Simulation summary

According to rVV10, Cl4Ga3O4Tl in Fmm2, no. 42 (remark: doubtful: the cell and its end members may not have kept one structure) has a mixing energy relative to TlOCl and GaOCl in the Pmmn structure of 29.91 meV per atom.